DFT results

Formula; Symmetry; System; Method; Remark; Result
Au8Ag3; -; (100) film, about 13 Å thick ({510} on the underlying cubic axes), with Hg for the outermost Au; HISS; -; calculated E_g 0.00 eV
PtTiNb2S8; P3m1, no. 156; Pt(S)^{0} (site 2 of 8), calculated in a cell of 36 atoms; HSE06+D3(BJ); -; density of states within about 0.4 eV of the Fermi energy 0.322 states/eV per atom
RuIr4(100) slab; I4/m, no. 87; 12.1 Å slab; HSE06; -; vacuum work function 5.11 eV
Hf3Zr3CoSb2; P-62m, no. 189; V(Zr)^{0}, 27-atom simulation cell, with respect to the elemental phases; PBEsol; -; energy of formation 3.05 eV
Ba2PbF6(100) slab; Immm, no. 71; 6.4 Å slab; r2SCAN; -; calculated E_g 5.30 eV
ZrTa2NbN4; P4mm; (110) surface, 11.0 Å film; r2SCAN; -; calculated E_g 0.00 eV
Zr3TaN2(100) slab; Cmcm, no. 63; 11.4 Å slab; r2SCAN+D3(BJ)-ATM; -; density of states within about 0.2 eV of the Fermi energy 0.636 states/eV per atom
RbAgF2(10-10) slab; R-3m, no. 166; 7.1 Å slab; LDA; doubtful: it includes the strain energy of another functional's geometry; surface energy γ 0.17 J m⁻²
Hf5Ru6Sn; Immm, no. 71; -; LAK; -; density of states within about 0.4 eV of the Fermi energy 0.097 states/eV per atom
Cs2PdTeSe; Pmc21, no. 26; -; vdW-DF3-opt1; -; formation enthalpy -0.90 eV/atom
PtSeTe(010) slab; C2/m, no. 12; 8.0 Å slab; r2SCAN; -; density of states within about 0.2 eV of the Fermi energy 0.584 states/eV per atom
La2PtAl(11-20) slab; R3m, no. 160; 9.1 Å slab; PBEsol; -; density of states within about 0.2 eV of the Fermi energy 0.970 states/eV per atom
Cd2STe; Cm; neutral Cd vacancy (site 2 of 4), 32-atom cell; r2SCAN; doubtful: the moment doesn't fit the electron count, so bands are partly filled on this k-mesh; "total spin moment per cell 0.891 μ_B; highest spin magnetic moment among all atomic sites 0.194 μ_B"
Y4BiAs2Se; P2/m; Zr substituting for Y (next to 3 As, 2 Bi and 1 Se), 1 in 16; PBEsol; -; density of states within about 0.4 eV of the Fermi energy 0.306 states/eV per atom
RbPt2S3; R-3m, no. 166; Co(Pt) (6-fold site), sublattice concentration 1/8; r2SCAN; doubtful: it includes the strain energy of another functional's geometry; substitutional energy 0.84 eV
MnFe2Co3(110) slab; P4/mmm, no. 123; 8.0 Å slab; MACE-MPA-0 (machine-learned potential); -; surface energy γ 2.29 J m⁻²
indium antimonide-IV; Cmcm, no. 63; Zr(In) (site 2 of 2), sublattice concentration 1/12; r2SCAN; -; density of states within about 0.4 eV of the Fermi energy 0.372 states/eV per atom
CoCuAl3; R3m, no. 160; -; PBEsol; -; "density of states within about 0.2 eV of the Fermi energy 0.695 states/eV per atom; spin polarisation in the vicinity of the Fermi level -35.50 %; highest spin magnetic moment among all atomic sites 0.927 μ_B"
PtSn2Nb2S10; Cm; -; r2SCAN+rVV10; -; calculated lowest direct band-gap energy E_dir 0.243 eV
TiTa4Mn5(110) slab; P4/mmm, no. 123; 4.3 Å slab; PBEsol+DMFT; -; calculated E_g 0.00 eV
VMoSi2Ge2; Aem2; -; HSE06; -; "polycrystalline P-wave velocity 7.407 km s⁻¹; aggregate shear-wave velocity V_S 4.565 km s⁻¹; elastic-constant Debye temperature T_D 626.6 K"
In6NPAs4; Pm, no. 6; -; HISS; -; calculated HOMO-LUMO energy gap ΔE_HL 0.000 eV
Rh3NiZn4; P4/mmm, no. 123; Ag(Rh) (8-fold site), sublattice concentration 1/12; PET-MAD-S 1.6 (machine-learned potential); -; substitutional energy 0.22 eV
hexagonal ditantalum nitride; P-31m, no. 162; -; r2SCAN+SOC; -; density of states within about 0.4 eV of the Fermi energy 0.346 states/eV per atom